DFT results

Task: estimate the r²SCAN+SOC result for C2GeSi7 in R3m.
Answer: theoretical band gap 0.00 eV

Task: estimate the PBEsol result for cubic Cu₄InLu in F-43m (+2.4% equibiaxial strain in (001)).
Answer: volume 15.1 Å³/atom